{"formula": "MnWP₂", "sg": "No. 194", "xc": "HSE06", "remark": "doubtful: it includes the strain energy of another functional's geometry", "formation energy [eV per atom]": -0.32}
{"formula": "Sc₃IrRhPb", "sg": "No. 139", "xc": "GAM", "formation energy [eV per atom]": -0.56}
{"formula": "ordered Zn₀.₂Cd₀.₈S₀.₈Se₀.₂", "sg": "No. 1", "xc": "r²SCAN", "formation energy [eV per atom]": -0.81}
{"formula": "Sc2MnMoO6", "sg": "R3", "xc": "LDA", "remark": "doubtful: it includes the strain energy of another functional's geometry", "formation energy [eV per atom]": -2.96}
{"formula": "Ti2BAs", "sg": "Cmcm", "xc": "GGA-PBEsol", "formation energy [eV per atom]": -0.80}
{"formula": "Rb2CaZn2S4", "sg": "C2/m", "xc": "LDA", "remark": "doubtful: it includes the strain energy of another functional's geometry", "formation energy [eV per atom]": -1.37}
{"formula": "La₂Mn₂Al₂C", "sg": "No. 12", "case": "ferromagnetic configuration", "xc": "r²SCAN", "remark": "doubtful: it includes the strain energy of another functional's geometry", "formation energy [eV per atom]": -0.24}
{"formula": "CsGeSbCl₆", "sg": "No. 149", "xc": "r²SCAN", "formation energy [eV per atom]": -1.23}
{"formula": "LaKSeTe", "sg": "No. 160", "xc": "HSE06", "formation energy [eV per atom]": -1.86}
{"formula": "CrFe2Si3", "sg": "Cmmm", "xc": "GGA-PBEsol", "formation energy [eV per atom]": -0.28}
{"formula": "AgZnNbO₄", "sg": "No. 82", "xc": "LAK", "remark": "doubtful: it includes the strain energy of another functional's geometry", "formation energy [eV per atom]": -2.05}
{"formula": "KAg₃CdC₆N₆", "sg": "No. 149", "xc": "r²SCAN", "formation energy [eV per atom]": 0.15}
{"formula": "HgBe3S3Te", "sg": "P3m1", "xc": "HSE06", "remark": "doubtful: it includes the strain energy of another functional's geometry", "formation energy [eV per atom]": -0.61}
{"formula": "Ti3NbN2", "sg": "Imma", "xc": "optB88-vdW", "remark": "doubtful: it includes the strain energy of another functional's geometry", "formation energy [eV per atom]": -1.34}
{"formula": "SiGe₁₁", "sg": "No. 21", "xc": "GGA-PBEsol", "formation energy [eV per atom]": 0.00}
{"formula": "La₆Co₂Ni", "sg": "No. 162", "xc": "r²SCAN", "formation energy [eV per atom]": -0.02}
{"formula": "SnS", "sg": "No. 44", "expt.": "SnS (Pnma): formation enthalpy = -100 kJ/mol (298 K)", "xc": "r2SCAN+rVV10", "formation energy [eV per atom]": -0.49}
{"formula": "ordered Cs₀.₅Rb₀.₅AuS₀.₅Se₀.₅", "sg": "No. 38", "xc": "LAK", "remark": "doubtful: it includes the strain energy of another functional's geometry", "formation energy [eV per atom]": -0.94}
{"formula": "LuCu6Se8", "sg": "Fm-3m", "xc": "BLYP", "remark": "doubtful: it includes the strain energy of another functional's geometry", "formation energy [eV per atom]": -0.32}
{"formula": "Zr₄TaC₅", "sg": "No. 87", "xc": "HSE06", "formation energy [eV per atom]": -0.99}
{"formula": "CaTl₂Bi₂", "sg": "No. 194", "xc": "r2SCAN-L", "remark": "doubtful: it includes the strain energy of another functional's geometry", "formation energy [eV per atom]": -0.20}
{"formula": "CSe₂", "sg": "No. 205", "xc": "optB88-vdW", "formation energy [eV per atom]": 0.72}
{"formula": "CuIn₄ScO₈", "sg": "No. 216", "xc": "MACE-MPA-0 (machine-learned potential)", "formation energy [eV per atom]": -1.83}
{"formula": "ordered Hf₀.₅Zr₀.₅Se₃", "sg": "No. 6", "xc": "rev-vdW-DF2", "formation energy [eV per atom]": -1.06}